r²SCAN run on (103) ThCr2Si2-type PrCo2P2 surface, top layer Co, then P finished: E_surf = 1.16 J/m2
r²SCAN run on Y4RhAl in F-43m, neutral Rh vacancy, Rh-rich finished: formation energy without structural relaxation = 2.67 eV, ΔM_net = 0.0 μ_B
r²SCAN+rVV10 run on Bi2O2(TeO3) in Aem2, (100) facet, top layer 2 O, then Bi finished: outward displacement of the outermost O atoms relative to the slab centre = -0.10 Å
r²SCAN with HSE06 band edges run on BeZnSn2As4 in I-4, Zn(Sn) defect, Wyckoff site 2b, x = 0, y = 0, z = 0.5, growth conditions minimizing the defect formation energy (remark: further charges may be stable) finished: defect formation energy at the valence band maximum (q = 0) = 1.25 eV, defect formation energy at the valence band maximum (q = -1) = 1.27 eV, defect formation energy at the valence band maximum (q = -2) = 1.37 eV
HSE06 run on (001) Ba2SiP2 surface in P2_1/c, top layer Si, then Ba, from the bulk band edges finished: ionization potential (IP) = 3.04 eV
r²SCAN with HSE06 band edges run on α-zinc pyrovanadate, Pm(Zn) defect (remark: further charges may be stable) finished: zero-phonon line for hole capture in charge state 0 = 2.99 eV, lattice relaxation energy for hole capture by the 0 charge state = 0.81 eV, mean phonon energy Eph for capture of a hole by the 0 charge state = 82 meV, lower-bound Huang-Rhys factor for capture of a hole by the defect with charge 0 = 9.9, ΔEb (classical, nonradiative hole capture, q = 0) = 1.47 eV, vertical emission energy for radiative hole capture by the 0 state = 2.18 eV
r²SCAN with HSE06 band edges run on BeZnSi2P4 in I-4, Be(Zn) defect, at the allowed chemical potentials that minimize its formation energy finished: ΔHf (EF = E_VBM + Eg/2) = 0.00 eV
r²SCAN+rVV10 run on monoclinic arsenic triselenide finished: energy above the ground-state hull = 0.0 meV atom⁻¹, cohesive energy per atom = 2.98 eV per atom, theoretical density = 4.91 g/cm³ [measured: density = 4.85 g/cm³ (monoclinic, single crystal, 293 K); As2Se3 (phase not stated): cohesive energy = 2.93 eV per atom (heats of formation)]
r²SCAN run on (023) LaAuOSe surface in Cmme, top layer Se, then La, from the bulk band edges finished: conduction band minimum below the vacuum level = 3.38 eV
r²SCAN run on magnesium boron nitride (Mg3BN3) in P4/mmm, neutral V(N) defect, 1c position, (x, y, z) = (0.5, 0.5, 0), nitrogen-rich environment finished: E_form = 2.87 eV
r²SCAN run on monoclinic indium tantalate finished: computed smallest direct band-gap energy Eg,dir = 4.45 eV, computed Eg (with SOC) = 4.25 eV
r²SCAN run on (110) W4Mo5 surface in I4/mmm, top layer WMo2, then W2Mo finished: E_surf = 3.19 J/m2